Task: estimate the r2SCAN+U result for monoclinic O27Ru6W4 (C2/m) (remark: the magnetic order is undecided).
Answer: max. atomic moment 0.98 Bohr magnetons, magnetisation μ0M 0.04 T and absolute spin polarisation at the Fermi level 19 %

Task: estimate the r2SCAN linear response, Monte Carlo result for monoclinic Bi3O7W (C2).
Answer: Néel temperature from linear-response theory 42 K